Calculated properties

## ZnTl2CdF6 (P4/mmm), at 3 GPa
PET-OMAD-S (machine-learned potential) results
volume: 15 Å³ per atom